GGA-PBEsol run on NaLuSSe [R-3m] finished: softest optical mode frequency at q = 0 (negative if unstable) = 58.59 cm⁻¹, average high-frequency dielectric constant = 6.127, mean long-wavelength refractive index = 2.475, extraordinary minus ordinary refractive index = -0.120
GGA-PBEsol run on Co₃WTi₄ [P4/mmm] finished: formation enthalpy = -0.3 eV atom⁻¹
r²SCAN run on Mg2YIr2 [I4/mmm] finished: N(E) within ~0.2 eV of E_F = 0.351 states/eV per atom
GGA-PBEsol run on AuKCs₃I₂Cl [Pm] finished: softest optical mode frequency at q = 0 (negative if unstable) = 21.91 cm⁻¹, average high-frequency dielectric constant = 3.068, mean long-wavelength refractive index = 1.752
revPBE0 run on AgLaO₃ [Ama2], cell parameters taken from LaCuO₃ finished: calculated min. direct gap = 3.692 eV
PET-OMat-S (machine-learned potential) run on AlIn₂P₂N [Cm] finished: formation enthalpy = -0.3 eV atom⁻¹
HSE run on PdS₂F [C222₁] finished: mean atomic volume = 17 Å3/atom
r2SCAN+rVV10 run on 1T-HfSe₂ [P-3m1], +0.75% biaxial strain parallel to (0001) finished: elastic strain energy = 1.221 meV/atom, average in-plane stress (tensile positive) = 1.087 GPa
GGA-PBEsol run on PbNa₂Se₂ [P-3m1] finished: elastic-constant Debye temperature T_D = 203.3 K
HSE run on GaCs₂Cl₅ [I4mm] finished: electron band mass = 0.63 m_e
r2SCAN+D3(BJ) run on Pt₃SnS₄Se₂Te₂ [Cm] finished: mean Pt–neighbor distance (6 nearest neighbors) = 2.514 Å, mean Sn–neighbor distance (6 nearest neighbors) = 2.660 Å
GGA-PBEsol run on Cu₂TaZr₃Hf₂ [I4mm] finished: formation enthalpy = 0.0 eV atom⁻¹
r2SCAN+D3(BJ) run on C₂SbO₃ [C2/m] finished: mean atomic volume = 13 Å3/atom
RPA@r2SCAN run on Ir2SOCl2 [Pm] (remark: doubtful: the cell and its end members may not have kept one structure) finished: mixing enthalpy with respect to P3m1 IrSCl and P3m1 IrOCl = 9.113 meV/atom
GGA-PBEsol run on Ga₂PdY [R-3m] finished: softest optical mode frequency at q = 0 (negative if unstable) = 104.6 cm⁻¹, 300 K lattice-scattering resistivity in the basal plane = 22.07 micro-ohm cm, c-axis resistivity due to electron-phonon scattering at 300 K = 56.78 micro-ohm cm, electron-phonon coupling constant λ = 0.509, electron mean free path at 300 K = 5.681 nm
LDA run on L12 Ni3Ge [Pm-3m] finished: calculated band-gap energy = 0.0 eV
HSE run on BiRhHf [F-43m] finished: calculated band-gap energy = 0.8 eV
r²SCAN run on Hf4N3 [I4/mmm], on the lattice of Nb4N3 finished: resistivity ρ at 300 K = 35 micro-ohm cm
BEEF-vdW run on WNi2 [P6/mmm] finished: softest optical mode frequency at q = 0 (negative if unstable) = 85.48 cm⁻¹
GGA-PBEsol run on ReWTa₂P₄ [P-6m2] finished: single-crystal elastic constant C33 = 489.0 GPa, single-crystal elastic constant C44 = 195.0 GPa, ν (Hill average) = 0.268, longitudinal sound velocity v_l (polycrystalline) = 5.836 km/s, v_t (polycrystal) = 3.286 km/s, elastic-constant Debye temperature T_D = 444.4 K
HSE run on Pb4ZnTeSe4 [I4/m] (remark: doubtful: it includes the strain energy of another functional's geometry) finished: formation enthalpy = -0.5 eV atom⁻¹
GGA-PBEsol run on Al₃Ru₂ [I4/mmm], -3% biaxial strain parallel to (110) finished: N(E) within ~0.2 eV of E_F = 0.255 states/eV per atom, elastic strain energy = 32.70 meV/atom, average in-plane stress (tensile positive) = -13.96 GPa
r²SCAN run on InSr₂BaO [P4/mmm] finished: formation enthalpy = -1.4 eV atom⁻¹
r²SCAN run on Al₃CuP₂Se₂ [P-4m2], +1% biaxial strain parallel to (001) (remark: doubtful) finished: static dielectric constant κ = 9